Simulation summary

Aurivillius-phase Ta₂Bi₂SrO₉ (Cmc2₁), As(O) defect, substitutional site 8b, coordination number 1 with Ta ligands, mean bond length at the site 1.89 Å / DFT-r2SCAN / nearest-neighbour distance dNN of As (neighbour: O), charge +7 1.69 Å / off-center displacement of As (charge state +7) 1.64 Å / nearest-neighbour distance dNN of As (neighbour: O), charge +5 1.74 Å / off-center displacement of As (charge state +5) 1.04 Å / nearest-neighbour distance dNN of As (neighbour: O), charge +3 1.79 Å / off-center displacement of As (charge state +3) 1.23 Å